Simulation summary

rhombohedral Nb4W3 (R-3m) was studied in WC, where its density of electronic states g(E) within roughly 0.2 eV on either side of the Fermi level equals 0.777 states/eV per atom.

Within r2SCAN meta-GGA, trigonal HfTiN (11-20) (P3m1) (film thickness 12.4 Å) is found to have a density of electronic states g(E) within roughly 0.2 eV on either side of the Fermi level of 0.666 states/eV per atom.

A (110) slab of NbMo (with a thickness of about 9 Å) was studied in vdW-DF-cx, where its density of electronic states g(E) within roughly 0.2 eV on either side of the Fermi level equals 0.926 states/eV per atom.

Within HSE06 hybrid DFT, the (001) surface of Ta2NbW3Mo6 (Immm) (20.1 Å film) is found to have a density of electronic states g(E) within roughly 0.2 eV on either side of the Fermi level of 0.447 states/eV per atom.

Within SOGGA, orthorhombic TaNbCo (1 1 0) (Fmmm) (film thickness 6.4 Å) is found to have a density of electronic states g(E) within roughly 0.2 eV on either side of the Fermi level of 1.157 states/eV per atom.

Within DFT (PBEsol), a (10-10) slab of CaHgSn (ca. 8 Å thick, outermost mercury exchanged for cadmium) is found to have a density of electronic states g(E) within roughly 0.2 eV on either side of the Fermi level of 0.642 states/eV per atom.

orthorhombic Sr2CaAu (0 1 0) (Pnma) (film thickness 5.2 Å) was studied in v2-sregTM, where its density of electronic states g(E) within roughly 0.2 eV on either side of the Fermi level equals 0.989 states/eV per atom.

monoclinic Ta5WC6 (1 0 0) (C2/m) (film thickness 14.1 Å) was studied in DFT (PBEsol), where its density of electronic states g(E) within roughly 0.2 eV on either side of the Fermi level equals 0.343 states/eV per atom.

Within vdW-DF3-opt2, a (110) slab of MgSc3In2 (with a thickness of about 8 Å) is found to have a density of electronic states g(E) within roughly 0.2 eV on either side of the Fermi level of 1.362 states/eV per atom.

A (10-10) slab of BaCa3Pd (with a thickness of about 14 Å, orientation given in the ordered crystal's own axes) was studied in r2SCAN meta-GGA, where its density of electronic states g(E) within roughly 0.2 eV on either side of the Fermi level equals 0.881 states/eV per atom.

Within r²SCAN+SOC, hexagonal BaLaAu4 (11-20) (P6/mmm) (film thickness 7.1 Å) (remark: doubtful) is found to have a density of electronic states g(E) within roughly 0.2 eV on either side of the Fermi level of 0.525 states/eV per atom.

rhombohedral Sc2AsSe (11-20) (R-3m) (film thickness 7.6 Å) was studied in HSE06 hybrid DFT, where its density of electronic states g(E) within roughly 0.2 eV on either side of the Fermi level equals 0.475 states/eV per atom.

Within r2SCAN meta-GGA, trigonal Ca2Au6Sb (10-10) (P-3m1) (film thickness 11.0 Å) is found to have a density of electronic states g(E) within roughly 0.2 eV on either side of the Fermi level of 0.331 states/eV per atom.

tetragonal FeCuO (P4/nmm) was studied in DFT-LDA (remark: not the ground state), where its density of electronic states g(E) within roughly 0.2 eV on either side of the Fermi level equals 0.723 states/eV per atom, its DOS spin polarization near EF equals -43.09 % and its largest local magnetic moment (spin contribution) equals 2.967 μ_B.

Within r²SCAN+SOC, monoclinic Sr3Mg2Zn7 (1 0 0) (C2/m) (film thickness 9.3 Å) is found to have a density of electronic states g(E) within roughly 0.2 eV on either side of the Fermi level of 0.545 states/eV per atom.

Within DFT (PBEsol), bcc elemental iron (1 1 0) (Im-3m) (film thickness 7.9 Å) is found to have a density of electronic states g(E) within roughly 0.2 eV on either side of the Fermi level of 1.236 states/eV per atom, a DOS spin polarization near EF of 21.96 %, a largest local magnetic moment (spin contribution) of 2.417 μ_B, a MAE (positive for easy axis) of 0.134 meV atom⁻¹, a MAE per unit area of the film (positive for easy axis) of 1.572 mJ/m² and a μ_orb of the most magnetic element of 0.046 μ_B.